{"formula": "Ir3Si4(100) on top of LaOF(001)", "xc": "r²SCAN+rVV10 with HSE06 band edges", "remark": "this method failed a lab check: a barrier's change between two metals on one substrate", "electron barrier [eV]": 2.38, "hole barrier [eV]": 4.02}